PBEsol predicts that the (110) surface of cubic VIrCoAl (F$\bar{4}$3m) (film 4.2 angstroms in thickness) has an electronic DOS in a window of about ±0.2 eV centered on the Fermi energy of 1.091 states/eV per atom and a largest atomic spin magnetic moment of 0.000 μ_B. HSE06 predicts that trigonal ScAgTe$_2$ (P$\bar{3}$m1) has a calculated bandgap of 0.91 eV.